r2SCAN-L gives PtNi₄Zn (Cmmm, no. 65) (without spin polarization) a DOS within ~0.2 eV of E_F of 1.599 states/eV per atom.

WC predicts that Co₂Al₃ (P3̄m1, no. 164) (-1% isotropic strain within the (112̄0) plane) has a DOS within ~0.2 eV of E_F of 0.768 states/eV per atom.